Crystal	System	Theory	Remark	Infrared band strength per cell, summed over the two in-plane axes [km/mol]
α-cristobalite SiO2(101) with 4.9 single silanols per nm²	band of the Si-O stretch of OH bonded to Si (one mode per cell) at the reacting site after the step O-HfCl(OH)2* + H2O → O-Hf(OH)3* + HCl (earlier: HfCl4 binds at O-H and loses Cl as HCl, then H2O replaces the grafted group's Cl with OH, releasing HCl (twice)), 1.6 nm² cell	PBEsol	not checked against measurements; the product may have lower forms; rough, from few k-points	130